We ran DFT (r2SCAN) on Li3Cr2ZrS6 in C2/m and found that its Zr quadrupolar coupling constant C_Q (absolute value) is 12.5 MHz and its highest Zr NQR frequency is 3.74 MHz.

When PdCuAu6 in P4/mmm is calculated with DFT (r2SCAN), the small-sphere absorption in water over the 400–700 nm range is 25 μm²/μm³ and the small-sphere absorption in water over the 700–1350 nm range is 3.8 μm²/μm³.

We ran r²SCAN+U on Ge3MoF9 in Cc and found that its average QTAIM atomic volume of Ge is 20.8 Å^3, its average QTAIM atomic volume of Mo is 13.2 Å^3 and its average QTAIM atomic volume of F is 15.8 Å^3.

When CaCo2Ga5 in Immm is calculated with DFT (r2SCAN), the unscreened free-carrier plasma energy ħω_p is 4.18 eV, the minimum unscreened plasma energy over polarizations is 3.74 eV, the lowest bulk plasmon energy is 14.06 eV, the plasmonic figure of merit −ε′/ε″ at 633 nm is 0.09, the solar absorptance α_s (opaque) is 42 % and the T_lum (film thickness 10 nm) is 31 %.

We ran DFT (r2SCAN) on ZrNiPtZn in I-4m2 and found that its net magnetic moment μ is 0.00 μB per atom.

We ran DFT (r2SCAN) on Ti2Ni9Cu in P4/mmm and found that its resistivity × MFP, worst axis is 37.5 ×10⁻¹⁶ Ω m² and its spin polarisation of the current is 3 %.

When Fe3Ge in Pmmn is calculated with DFT (r2SCAN), the E_form is -0.01 eV/atom.

We ran r²SCAN+rVV10 on KAgTeBr6 in P312 and found that its Te 5p orbital occupancy per atom is 2.8, its Br 4p orbital occupancy per atom is 5.4 and its centroid of the occupied Br 4p PDOS (E_VBM = 0) is -2.08 eV.

We ran DFT (r2SCAN) on CaYRu4 in F-43m and found that its local magnetic moment on Ca is -0.08 μ_B, its local magnetic moment on Y is -0.16 μ_B and its local magnetic moment on Ru is 0.93 μ_B.

When the 121Sb Mössbauer spectrum of MnPd7Sb2 in I4/mmm is calculated with DFT (r2SCAN), the δ(Sb) relative to InSb is 1.31 mm/s, the Sb quadrupole coupling constant is 3.48 mm/s, the EFG V_zz (Sb) is -7.94 ×10²¹ V/m² and the quadrupole asymmetry parameter for antimony is 0.00.

When ZrTa5Nb4 in P4/mmm is calculated with DFT (r2SCAN), the unscreened free-carrier plasma energy ħω_p is 6.37 eV, the minimum unscreened plasma energy over polarizations is 4.32 eV, the lowest bulk plasmon energy is 13.46 eV, the plasmonic figure of merit −ε′/ε″ at 633 nm is 0.47, the solar absorptance α_s (opaque) is 32 % and the T_lum (film thickness 10 nm) is 34 %.

When BaAu2InSn in P4/nmm is calculated with DFT (r2SCAN), the density of states at the Fermi energy including spin-orbit interaction is 0.52 per eV per atom.

We ran DFT (r2SCAN) on Zr3AuS in Cmcm and found that its bulk modulus B_0 is 134 GPa.

When Sr3Ir4Ga4 in I-43m is calculated with DFT (r2SCAN), the EFG V_zz (Sr) is -12.5 ×10²¹ V/m², the quadrupole asymmetry parameter for strontium is 0.00, the Sr quadrupolar coupling constant C_Q (absolute value) is 91.8 MHz, the highest Sr NQR frequency is 15.3 MHz, the EFG V_zz (Ga) is -11.0 ×10²¹ V/m² and the quadrupole asymmetry parameter for gallium is 0.00.

We ran DFT (r2SCAN) on Ba2PdPtIn4 in Amm2 and found that its density of states at the Fermi level is 0.41 per eV per atom.

We ran DFT (r2SCAN) on YRhCuSi2 in I-4m2 and found that its density of states at the Fermi level is 0.60 per eV per atom.

We ran r²SCAN+rVV10 shifted to the HSE06 gap on TlRhBr6 in C2/m and found that its calculated energy difference ΔE (absorption onset minus band gap) is 0.13 eV, its photon energy at which the direct absorption coefficient reaches 10 μm⁻¹ is 2.32 eV, its optical absorption coefficient for vertical transitions at a wavelength of 589 nm is 0.00 per μm and its ideal solar conversion efficiency of a 0.5 micron thick PV cell without phonon-assisted absorption is 17.9 %.

We ran DFT (r2SCAN) on YRh6Si4 in P-6m2 and found that its bulk modulus B_0 is 220 GPa.

We ran r²SCAN+rVV10 on DyPo in Fm-3m and found that its reflectance (λ = 450 nm) is 21 %, its reflectance (λ = 550 nm) is 19 %, its reflectance (λ = 633 nm) is 38 % and its reflectance (λ = 650 nm) is 41 %.

When BaCa2Mg9 in R-3m is calculated with DFT (r2SCAN), the V/N is 28.7 Å³ per atom.

When NbP2S6 in P1 is calculated with r²SCAN+rVV10, the average Nb Bader charge is 1.87 e, the average P Bader charge is 1.26 e and the average S Bader charge is -0.73 e.

We ran DFT (r2SCAN) on Pd8Au2Ge in C2/m and found that its E_form is -0.18 eV/atom.

We ran DFT (r2SCAN) on Y2Mg3In4 in Cmce and found that its reflectance (λ = 450 nm) is 59 %, its reflectance (λ = 550 nm) is 60 %, its reflectance (λ = 633 nm) is 61 % and its reflectance (λ = 650 nm) is 62 %.

When VRe in Pm-3m is calculated with DFT (r2SCAN), the density of states at the Fermi energy including spin-orbit interaction is 0.38 per eV per atom.

When Ag3B6O10I in Pnma is calculated with hybrid DFT (HSE06), the calculated minimum direct band gap is 4.06 eV, the bandgap calculated with spin–orbit coupling (SOC) is 3.97 eV and the calculated lowest direct bandgap including spin-orbit interaction is 3.97 eV.

When Ni4As in I4/m is calculated with DFT (r2SCAN), the E_form is -0.07 eV/atom.

When Li2AlBr5 in Pnnm is calculated with r²SCAN+rVV10, the average Li Bader charge is 0.90 e, the average Al Bader charge is 2.36 e and the average Br Bader charge is -0.83 e.

When LaP7 in P2_1/c is calculated with DFT (r2SCAN), the hole effective mass m_h* at 24° from [001] is 0.99 m0, the hole effective mass m_h* at 24° from the (100) normal is 1.5 m0 and the hole mass along the b-axis is 3.0 m0.

When Ba3CuRu2O9 in C2/m is calculated with DFT (r2SCAN), the V/N is 13.1 Å³ per atom.

When C16H28Cl6MnN4 in P-1 is calculated with r²SCAN+rVV10, the nearest-neighbour bond length d(N–H) is 1.03 Å, the nearest-neighbour bond length d(H–C) is 1.08 Å, the minimum C–C interatomic distance is 1.39 Å, the nearest-neighbour bond length d(H–Cl) is 2.19 Å and the nearest-neighbour bond length d(Mn–Cl) is 2.50 Å.

When Li6CuO4 in P42/nmc is calculated with DFT (r2SCAN), the in-plane (ab) electron effective mass is 30 m0 and the conduction-band effective mass along c is 6.2 m0.

When Ba2Pd4SnBi3 in P-4m2 is calculated with r²SCAN+rVV10, the reflectance (λ = 450 nm) is 33 %, the reflectance (λ = 550 nm) is 42 %, the reflectance (λ = 633 nm) is 59 % and the reflectance (λ = 650 nm) is 60 %.